According to PBEsol, AlCo2Si2 in P-3m1 (+3% biaxial strain in the (0001) plane) (remark: without LO-TO splitting) has a highest zone-center phonon of 449 cm-1.
At the AM05 level, Rb2PdSeS in C2/m shows a formation energy of -0.84 eV/atom.
At the PBEsol level, La2Rh6BC in Fm-3m shows a formation energy of -0.55 eV/atom.
At the HSE06 level, IrScMgSi in F-43m shows a computed band gap of 1.27 eV.
At the r²SCAN level, CdAs2 in I4122 shows a volume of 25.4 Å³/atom.
According to HSE06, ZnGa7 in Fm-3m has a lowest optical phonon at the zone centre (negative if imaginary) of 30.32 cm⁻¹.
According to PBEsol, HfHgF6 in Fm-3m (remark: doubtful) has a hole mass (harmonic mean over directions) of 0.913 m_e.
At the evGW0@PBEsol level, Ga2InSc3N6 in P3m1 (on the lattice of Sc3InAl2N6) shows a computed smallest direct gap of 2.147 eV.
According to HSE06, stannite SnHgCu2Te4 has a formation energy of -0.27 eV/atom.
According to PBEsol, ZnHg3STe3 in R3m has a volume of 30.3 Å³/atom.
According to r2SCAN+SOC, AlInB2SbP3 in Pmm2 has a density of states within about 0.4 eV of the Fermi level of 0.146 states/eV per atom and an energy of mixing from InAlB2P4 and InAlB2Sb4 in the Pmm2 structure of 36.39 meV/atom.
According to PET-OMat-S (machine-learned potential), Al6Fe2TiZr3 in R3m has a formation energy of -0.44 eV/atom.
According to PBEsol, MoW2VSi8 in Cmmm has a resistivity at 300 K of 23.5 μΩ cm.
According to PBEsol, Mg3BeSeS3 in Cm has a static dielectric constant of 7.8.
At the r²SCAN level, IrTiGe in P63/mmc (remark: doubtful) shows a density of states within about 0.2 eV of the Fermi level of 0.564 states/eV per atom.
According to HSE06, LiK2BiBr6 in R-3 (on the lattice of LiK2BiCl6) has a computed smallest direct gap of 4.394 eV.